Simulation summary

[DFT (PBEsol)] CoFeB2 (010) surface [Pmc2_1], film 11.7 angstroms in thickness: near-Fermi-level density of states (DOS, window half-width ≈ 0.2 eV) = 0.729 states/eV per atom, electron spin polarization in an energy window around EF = -36.82 %, maximum local spin moment = 1.960 μB
[DFT (PBEsol)] Pd2LaGe2 (100) surface [I4/mmm], film 8.7 angstroms in thickness: near-Fermi-level density of states (DOS, window half-width ≈ 0.2 eV) = 0.626 states/eV per atom
[DFT (PBE)] PtIrSi2 (010) surface [P2_1/m], film 3.6 angstroms in thickness: near-Fermi-level density of states (DOS, window half-width ≈ 0.2 eV) = 0.512 states/eV per atom
[DFT (PBE)] NbO2 [P63/mmc], sheet, 3 layers: near-Fermi-level density of states (DOS, window half-width ≈ 0.2 eV) = 0.681 states/eV per atom
[DFT (PBE)] Nb3TaAsP3 (010) surface [Cm], film 5.0 angstroms in thickness: near-Fermi-level density of states (DOS, window half-width ≈ 0.2 eV) = 0.764 states/eV per atom
[DFT (r2SCAN)] MnP-type NiSi [Pnma]: near-Fermi-level density of states (DOS, window half-width ≈ 0.2 eV) = 0.273 states/eV per atom
[DFT (PBEsol)] Bh-ordered PtCo (11-20) surface, film 5.4 angstroms in thickness: near-Fermi-level density of states (DOS, window half-width ≈ 0.2 eV) = 1.450 states/eV per atom, electron spin polarization in an energy window around EF = -72.08 %, maximum local spin moment = 2.028 μB
[DFT (LDA)] B2 NiAl (110) surface [Pm-3m], film 4.1 angstroms in thickness: near-Fermi-level density of states (DOS, window half-width ≈ 0.2 eV) = 0.701 states/eV per atom
[DFT (PBE)] RbC8 [P6/mmm]: near-Fermi-level density of states (DOS, window half-width ≈ 0.2 eV) = 0.240 states/eV per atom, VRH shear modulus G = 66.72 GPa, VRH Young's modulus = 162.4 GPa, elastic modulus C11 = 586.9 GPa, elastic modulus C12 = 82.13 GPa, elastic modulus C13 = 16.38 GPa
[DFT (PBEsol)] Ni2GeSi [Pmn21], (010) surface, 15.7 Å film: near-Fermi-level density of states (DOS, window half-width ≈ 0.2 eV) = 0.423 states/eV per atom
[DFT (PBE)] HfN (10-10) surface [P6_3/mmc], film 5.4 angstroms in thickness: near-Fermi-level density of states (DOS, window half-width ≈ 0.2 eV) = 0.287 states/eV per atom
[DFT (PBE)] NbMo [I41/amd], (110) surface, 4.5 Å film (remark: doubtful: the k-mesh, or the interpolation on it, may be too coarse): near-Fermi-level density of states (DOS, window half-width ≈ 0.2 eV) = 1.274 states/eV per atom